First-principles data

compound & system & method & remark & result \\
\hline
complexation equilibrium [Ni(H$_2$O)$_6$]²⁺ + H$_3$SiO$_4$⁻ ⇌ [Ni(H$_3$SiO$_4$)(H$_2$O)$_5$]⁺ + H$_2$O in water & ligand, in any protonation state: silicate & LC-ωPBE-D3(BJ)/SMD//B3LYP-D4 with no outer waters & the same calculation in ωB97M-V/SMD missed its lab check; the method's mean absolute error on like measurements is 8.8 log units & log10 K$_{assoc}$ at T = 25 °C 10.5 \\
reaction [Bi(NH$_3$)$_4$(H$_2$O)$_4$]³⁺ + NH$_3$ ⇌ [Bi(NH$_3$)$_5$(H$_2$O)$_2$]³⁺ + 2 H$_2$O in aqueous solution & - & DLPNO-CCSD(T)/CBS//B3LYP-D4 plus ωB97M-V/SMD solvation with no outer waters & the same calculation in ωB97M-V/SMD missed its lab check; the method's mean absolute error on like measurements is 9.5 log units & log10 K$_{assoc}$ at T = 25 °C 2.8 \\
formation of [Ru(C$_3$H$_4$N$_2$)(H$_2$O)$_5$]³⁺ from [Ru(H$_2$O)$_6$]³⁺ and C$_3$H$_4$N$_2$ in water with loss of H$_2$O & ligand, in any protonation state: imidazole & LC-ωPBE-D3(BJ)/SMD//B3LYP-D4 with no outer waters & the same calculation in ωB97M-V/SMD missed its lab check; the method's mean absolute error on like measurements is 8.8 log units & log10 K$_{assoc}$ at T = 25 °C 13.1 \\
the aqueous equilibrium [In(H2O)6]³⁺ + C2H4NO2⁻ ⇌ [In(C2H4NO2)(H2O)4]²⁺ + 2 H2O & ligand, in any protonation state: glycinate & ωB97M-V/SMD//B3LYP-D4 with 12 explicit outer waters plus a DLPNO-CCSD(T) correction found without them & the same calculation in ωB97M-V/SMD missed its lab check; the method's mean absolute error on like measurements is 2.3 log units & log10 K$_{assoc}$ at T = 25 °C 10.9 \\
complexation equilibrium [Ni(H$_2$O)$_6$]²⁺ + C$_4$H$_4$NO$_2$⁻ ⇌ [Ni(C$_4$H$_4$NO$_2$)(H$_2$O)$_5$]⁺ + H$_2$O in water & ligand, in any protonation state: succinimidate & r²SCAN-D4/SMD//B3LYP-D4 with 12 explicit outer waters & the same calculation in ωB97M-V/SMD missed its lab check; the method's mean absolute error on like measurements is 1.9 log units; a structure keeps a stray imaginary mode & log10 K$_{assoc}$ at T = 25 °C 8.0 \\
solution-phase equilibrium C$_3$H$_2$O$_4$²⁻ + [Pb(H$_2$O)$_6$]²⁺ ⇌ [Pb(C$_3$H$_2$O$_4$)(H$_2$O)$_3$]⁰ + 3 H$_2$O (solvent: water) & ligand, in any protonation state: malonate & PBE0-D3(BJ)/SMD//B3LYP-D4 with 12 explicit outer waters & the same calculation in ωB97M-V/SMD missed its lab check; the method's mean absolute error on like measurements is 2.2 log units & log10 K$_{assoc}$ at T = 25 °C 7.6 \\
complexation equilibrium [Pd(H$_2$O)$_4$]²⁺ + NO$_3$⁻ ⇌ [Pd(NO$_3$)(H$_2$O)$_3$]⁺ + H$_2$O in water & ligand, in any protonation state: nitrate & PBE0-D3(BJ)/SMD//B3LYP-D4 with 12 explicit outer waters & the same calculation in ωB97M-V/SMD missed its lab check; the method's mean absolute error on like measurements is 2.2 log units; a structure keeps a stray imaginary mode & log10 K$_{assoc}$ at T = 25 °C 1.4 \\
[In(H$_2$O)$_6$]^3+ + C$_3$H$_3$N$_2$^- <=> [In(C$_3$H$_4$N$_2$)(OH)(H$_2$O)$_4$]^2+ + H$_2$O (aqueous) & ligand, in any protonation state: pyrazole & PBE0-D3(BJ)/SMD//B3LYP-D4 with no outer waters & the same calculation in ωB97M-V/SMD missed its lab check; the method's mean absolute error on like measurements is 8.8 log units & log10 K$_{assoc}$ at T = 25 °C 25.0 \\
formation of [In(NO$_3$)$_3$(H$_2$O)$_3$] from [In(NO$_3$)$_2$(H$_2$O)$_4$]⁺ and NO$_3$⁻ in aqueous solution with loss of H$_2$O & ligand, in any protonation state: nitrate & LC-ωPBE-D3(BJ)/SMD//B3LYP-D4 with no outer waters & the same calculation in ωB97M-V/SMD missed its lab check; the method's mean absolute error on like measurements is 8.8 log units & log10 K$_{assoc}$ at T = 25 °C 1.7 \\
[Cu(H$_2$O)$_4$]⁺(aq) + CH$_4$N$_2$S(aq) ⇌ [Cu(CH$_4$N$_2$S)(H$_2$O)$_3$]⁺(aq) + H$_2$O & ligand, in any protonation state: thiourea & r²SCAN-D4/SMD//B3LYP-D4 with no outer waters & the same calculation in ωB97M-V/SMD missed its lab check; the method's mean absolute error on like measurements is 8.8 log units & log10 K$_{assoc}$ at T = 25 °C 10.8 \\
the aqueous equilibrium [Sn(H2O)5]²⁺ + C2H8N2 ⇌ [Sn(C2H8N2)(H2O)2]²⁺ + 3 H2O & ligand, in any protonation state: ethylenediamine & r²SCAN-D4/SMD//B3LYP-D4 with no outer waters & the same calculation in ωB97M-V/SMD missed its lab check; the method's mean absolute error on like measurements is 8.8 log units & log10 K$_{assoc}$ at T = 25 °C 14.9 \\
[Fe(H$_2$O)$_6$]^3+ + CH$_3$S^- <=> [Fe(CH$_3$S)(H$_2$O)$_5$]^2+ + H$_2$O (aqueous) & ligand, in any protonation state: methanethiolate & PBE0-D3(BJ)/SMD//B3LYP-D4 with 12 explicit outer waters & the same calculation in ωB97M-V/SMD missed its lab check; the method's mean absolute error on like measurements is 2.2 log units; a structure keeps a stray imaginary mode; a ligand is largely a radical, so the oxidation state is only formal & log10 K$_{assoc}$ at T = 25 °C 11.0 \\
NH$_3$ binding to [Co(NH$_3$)$_3$(H$_2$O)$_3$]²⁺ in water (giving [Co(NH$_3$)$_4$(H$_2$O)$_2$]²⁺ + H$_2$O) & - & r²SCAN-D4/SMD//B3LYP-D4 with no outer waters & the same calculation in ωB97M-V/SMD missed its lab check; the method's mean absolute error on like measurements is 8.8 log units & log10 K$_{assoc}$ at T = 25 °C 4.2 \\
complexation reaction [AuCl(H$_2$O)] + Cl⁻ ⇌ [AuCl$_2$]⁻ + H$_2$O in aqueous solution & - & LC-ωPBE-D3(BJ)/SMD//B3LYP-D4 with no outer waters & the same calculation in ωB97M-V/SMD missed its lab check; the method's mean absolute error on like measurements is 8.8 log units & log10 K$_{assoc}$ at T = 25 °C 14.7 \\
the aqueous equilibrium [Ru(H2O)6]³⁺ + C2H7NO ⇌ [Ru(C2H7NO)(H2O)4]³⁺ + 2 H2O & ligand, in any protonation state: ethanolamine & r²SCAN-D4/SMD//B3LYP-D4 with 12 explicit outer waters & the same calculation in ωB97M-V/SMD missed its lab check; the method's mean absolute error on like measurements is 1.9 log units & log10 K$_{assoc}$ at T = 25 °C 11.7 \\
solution-phase equilibrium SO$_4$²⁻ + [Cd(H$_2$O)$_7$]²⁺ ⇌ [Cd(SO$_4$)(H$_2$O)$_5$]⁰ + 2 H$_2$O (solvent: water) & ligand, in any protonation state: sulfate & r²SCAN-D4/SMD//B3LYP-D4 with 12 explicit outer waters & the same calculation in ωB97M-V/SMD missed its lab check; the method's mean absolute error on like measurements is 1.9 log units & log10 K$_{assoc}$ at T = 25 °C 4.7 \\
the aqueous equilibrium [Ga(H2O)6]³⁺ + C3H5NO2S²⁻ ⇌ [Ga(C3H5NO2S)(H2O)3]⁺ + 3 H2O & ligand, in any protonation state: L-cysteinate & r²SCAN-D4/SMD//B3LYP-D4 with no outer waters & the same calculation in ωB97M-V/SMD missed its lab check; the method's mean absolute error on like measurements is 8.8 log units & log10 K$_{assoc}$ at T = 25 °C 41.2 \\
formation of [Fe(NH$_2$OH)(H$_2$O)$_5$]³⁺ from [Fe(H$_2$O)$_6$]³⁺ and NH$_2$OH in water with loss of H$_2$O & ligand, in any protonation state: hydroxylamine & LC-ωPBE-D3(BJ)/SMD//B3LYP-D4 with no outer waters & the same calculation in ωB97M-V/SMD missed its lab check; the method's mean absolute error on like measurements is 8.8 log units & log10 K$_{assoc}$ at T = 25 °C 8.9 \\
formation of [Ga(C$_2$H$_3$N$_3$)$_2$(H$_2$O)$_4$]³⁺ from [Ga(C$_2$H$_3$N$_3$)(H$_2$O)$_5$]³⁺ and C$_2$H$_3$N$_3$ in water with loss of H$_2$O & ligand, in any protonation state: 1,2,4-triazole & r²SCAN-D4/SMD//B3LYP-D4 with no outer waters & the same calculation in ωB97M-V/SMD missed its lab check; the method's mean absolute error on like measurements is 8.8 log units & log10 K$_{assoc}$ at T = 25 °C 2.8 \\
the aqueous equilibrium [CoCl2(H2O)4] + Cl⁻ ⇌ [CoCl3(H2O)3]⁻ + H2O & - & PBE0-D3(BJ)/SMD//B3LYP-D4 with 12 explicit outer waters & the same calculation in ωB97M-V/SMD missed its lab check; the method's mean absolute error on like measurements is 2.2 log units & log10 K$_{assoc}$ at T = 25 °C -3.6 \\
formation of [YF(H$_2$O)$_7$]²⁺ from [Y(H$_2$O)$_8$]³⁺ and F⁻ in aqueous solution with release of H$_2$O & - & ωB97M-V/SMD//B3LYP-D4 with 12 explicit outer waters plus a DLPNO-CCSD(T) correction found without them & the same calculation in ωB97M-V/SMD missed its lab check; the method's mean absolute error on like measurements is 2.3 log units & log10 K$_{assoc}$ at T = 25 °C 6.5 \\
[ScF(H$_2$O)$_5$]²⁺ + F⁻ = [ScF$_2$(H$_2$O)$_4$]⁺ + H$_2$O in aqueous solution & - & ωB97M-V/SMD//B3LYP-D4 with no outer waters & this method missed its lab check; the method's mean absolute error on like measurements is 8.1 log units & log10 K$_{assoc}$ at T = 25 °C 21.5; standard Gibbs free energy of reaction at 25 °C -122.6 kJ/mol \\
aqueous-phase ligand substitution [ScCl(H$_2$O)$_7$]²⁺ + Cl⁻ → [ScCl$_2$(H$_2$O)$_5$]⁺ + 2 H$_2$O & - & PBE0-D3(BJ)/SMD//B3LYP-D4 with 12 explicit outer waters & the same calculation in ωB97M-V/SMD missed its lab check; the method's mean absolute error on like measurements is 2.2 log units & log10 K$_{assoc}$ at T = 25 °C 3.6 \\
the aqueous equilibrium [Ru(H2O)6]²⁺ + C2H3O2⁻ ⇌ [Ru(C2H3O2)(H2O)5]⁺ + H2O & ligand, in any protonation state: acetate & ωB97M-V/SMD//B3LYP-D4 with 12 explicit outer waters & this method missed its lab check; the method's mean absolute error on like measurements is 1.8 log units; a structure keeps a stray imaginary mode & log10 K$_{assoc}$ at T = 25 °C 2.8; standard Gibbs free energy of reaction at 25 °C -16.0 kJ/mol \\